Crystal	Symmetry	System	Theory	Result
Y₂Cu₂Sn	Cmmm	-	DFT (r2SCAN)	interband part of Im ε(ω) at a photon energy of 3 eV 12; interband part of Im ε(ω) at a photon energy of 5 eV 6.7
C₁₂H₁₆AuS₈	P1	-	r2SCAN+rVV10	interband part of Im ε(ω) at a photon energy of 3 eV 0.67; interband part of Im ε(ω) at a photon energy of 5 eV 1.6
Nd₇O₅(SeO₃)₄Cl₃	P1̄	-	DFT (r2SCAN)	electron band mass 5.60 m_e
Li2BeI4	I-42m	-	r2SCAN+rVV10	Vzz at the Li nucleus 0.032 ×10²¹ V/m²; η of the EFG at Li 0.50; unsigned quadrupole coupling constant (QCC) of Li 0.031 MHz; highest-frequency Li NQR line 0.016 MHz; Vzz at the Be nucleus -0.012 ×10²¹ V/m²; η of the EFG at Be 0.00
YMnAl₃	Pnma	-	DFT (r2SCAN)	ρ × λ (worst axis) 47.4 ×10⁻¹⁶ Ω m²; charge-current spin polarization Pj 45 %
MoNi₉Ga₂	P4/mmm	-	DFT (r2SCAN)	CIE L* 85; a* coordinate in CIELAB color space 1; b* 2; C* (CIELAB color) 2
Cs₃CeY₂Te₆	C2/m	-	r2SCAN+rVV10	net magnetic moment μ 0.1 μB/atom
C28H28N2O8	P-1	-	r2SCAN+rVV10	volume 9 Å³ per atom
CoAu₅Zn₆	C2/m	-	DFT (r2SCAN)	magnitude of the spin contribution to the cobalt magnetic moment in the presence of SOC 1.78 Bohr magnetons
TiNi₇Sb₂As₂	I4/mmm	Mössbauer hyperfine parameters of 121Sb	DFT (r2SCAN)	isomer shift at Sb nuclei (InSb standard) -0.57 mm/s; Sb Mössbauer quadrupole coupling constant e²qQ -1.57 mm/s; Vzz at the Sb nucleus 3.58 ×10²¹ V/m²; η of the EFG at Sb 0.00
Ag₄Zn₅Sn	Immm	-	DFT (r2SCAN)	Fermi-level density of states 0.28 per eV per atom
KAg₃Mg₄F₁₂	Im3̄	-	DFT (r2SCAN)	Bader volume averaged over K sites 16.1 Å³; Bader volume averaged over Ag sites 17.9 Å³; Bader volume averaged over Mg sites 4.4 Å³; Bader volume averaged over F sites 12.8 Å³